First-principles data

When interstitial H near the interface of orthorhombic HfO2(100) on amorphous SiO2 (4.0 Å into the orthorhombic HfO2 from interface 2, bonded to 1 O at charge +1, bonded to 3 Hf at charge -2, Fermi level at the VBM of orthorhombic HfO2, against H2 molecules) is calculated with r2SCAN meta-GGA (remark: one site in one model; the H stays a proton, with its electrons on the stack's own atoms; not checked against measurements), the formation energy (charge 0) is 2.50 eV.
When CHCHC adsorbed on Al-terminated D023-ZrAl<sub>3</sub>(110) is calculated with rev-vdW-DF2 (remark: this method missed its lab check), the formation energy (against CH4(g) and H2(g)) is 3.57 eV.
When AlHCl adsorbed on Al/Cu-terminated η2-CuAl(001) (axes b < c < a) is calculated with rev-vdW-DF2 (remark: this method missed its lab check), the formation energy (against Al(s) and HCl(g)) is -1.91 eV.
When interstitial H near the interface of Al2O3 on Si(001) (3.7 Å into the Si from interface 1, the upper (001) face of Si against Al2O3, bonded to 2 Si at charge +1, bonded to 1 Si at charge -1, Fermi level at the VBM of Si, against H2 molecules) is calculated with HISS (remark: one site in one model; its depth differs with its charge; not checked against measurements), the formation energy (charge +1) is 0.53 eV.
We ran optB88-vdW//rev-vdW-DF2 on NH adsorbed on Al/Ru-terminated RuAl(110) (remark: the same calculation in rev-vdW-DF2 missed its lab check) and found that its formation energy (against NH3(g) and H2(g)) is -0.60 eV.
When the CH<sub>3</sub>C(O)<sub>2</sub>CHC(CH<sub>2</sub>)O/Ir(100) adsorption system is calculated with RPBE//rev-vdW-DF2 (remark: the same calculation in rev-vdW-DF2 missed its lab check), the formation energy (against CH4(g), H2O(g) and H2(g)) is 7.18 eV.
We ran HSE06+D3(BJ) on an S vacancy near the interface of amorphous HfO2 on monolayer MoS2 (1.5 Å into the monolayer MoS2 from interface 1, at a site bonded to 3 Mo, Fermi level at the VBM of monolayer MoS2, against orthorhombic S8) (remark: one site in one model; a nearby site is lower; a lower state of another sort isn't counted; a broken-symmetry spin state; not checked against measurements) and found that its formation energy (charge -1) is 5.02 eV.
We ran rev-vdW-DF2 on Al(CH2CHCH2) adsorbed on Al-terminated Ni2Al3(10-11) (remark: this method missed its lab check) and found that its formation energy (against Al(s), CH4(g) and H2(g)) is 2.19 eV.
We ran HISS on As on Si's site near the interface of SiO2 on Si0.75Ge0.25(001) strained to Si (1.2 Å into the amorphous SiO2 from interface 1, at a site bonded to 4 O, Fermi level at the VBM of Si0.75Ge0.25, against grey As and Si) (remark: one site in one model; includes a wider rearrangement of the stack; not checked against measurements) and found that its formation energy (charge +1) is 5.33 eV and its formation energy (charge 0) is 5.78 eV.
When atomic H on Cp-precovered Rh(211) (1.7 Cp/nm²) (1.78 nm² cell) is calculated with optB88-vdW//rev-vdW-DF2 (remark: the same calculation in rev-vdW-DF2 missed its lab check on clean surfaces; the search may have missed a lower arrangement of the layer), the formation energy (against H2(g)) is -0.56 eV.
We ran HSE06 hybrid DFT on near-interface O interstitial in SiO<sub>2</sub>/Si(110) (0.3 Å into the amorphous SiO2 from interface 1, bonded to 2 Si at charge 0, Fermi level at the VBM of Si, against O2 molecules) (remark: one site in one model; the defect moves or rebonds away from this site; not checked against measurements) and found that its formation energy (charge 0) is -3.36 eV.
We ran HSE06 hybrid DFT on extra O atom at an interstitial site near the SiO<sub>2</sub>/Si<sub>3</sub>N<sub>4</sub> interface (3.0 Å into the amorphous SiO2 from interface 1, bonded to 2 Si at charge 0, bonded to 2 Si at charge -2, Fermi level at the VBM of amorphous Si3N4, against O2 molecules) (remark: one site in one model; its depth differs with its charge; not checked against measurements) and found that its formation energy (charge -1) is 2.82 eV.